Calculated properties

- NpSc₃Na₄Se₈ [R3̄m]: r2SCAN E(VB) − E(VB−1) in the spin channel of the valence-band maximum 0.00 eV
- Cr₂Ga₂Bi₂O₉ [Pbam]: r²SCAN+U E(VB) − E(VB−1) in the spin channel of the valence-band maximum 0.00 eV
- LaCmO₂Br₂ [P4mm]: r²SCAN+rVV10 E(VB) − E(VB−1) in the spin channel of the valence-band maximum 0.00 eV
- TcSc₂Na₃O₆ [C2/m]: r2SCAN E(VB) − E(VB−1) in the spin channel of the valence-band maximum 0.70 eV
- NaCaPuCl6 [P-31c]: r²SCAN+rVV10 E(VB) − E(VB−1) in the spin channel of the valence-band maximum 0.00 eV, energy distance to the opposite-spin VBM 2.35 eV
- NpHBr₂ [P6₃/mmc]: r²SCAN+rVV10 E(VB) − E(VB−1) in the spin channel of the valence-band maximum 0.00 eV
- C₂₂H₂₄CoN₄O₈ [P1̄]: r²SCAN+rVV10 E(VB) − E(VB−1) in the spin channel of the valence-band maximum 0.01 eV, energy distance to the opposite-spin VBM 0.47 eV
- NiCaSrF₆ [P3̄1c]: r²SCAN+U E(VB) − E(VB−1) in the spin channel of the valence-band maximum 0.00 eV, energy distance to the opposite-spin VBM 0.16 eV